First-principles data

With r2SCAN+rVV10, we obtain for the band of the rock of CH3 bonded to C (mixed with the rock of CH2 bonded to C and N; the 4th highest in wavenumber of 7 such; 3 modes per cell) at the reacting site after the step O-H* + Hf(NEt2)4 → O-Hf(NEt2)3* + HNEt2 on hydroxylated (101) face of α-cristobalite SiO₂ with 4.9 OH nm⁻² present as single silanols (1.6 nm² cell) (remark: such values missed their lab check in r2SCAN+rVV10; the product may have lower forms) a harmonic wavenumber of the band's lowest mode of 772 cm-1 and a harmonic wavenumber of the band's highest mode of 809 cm-1.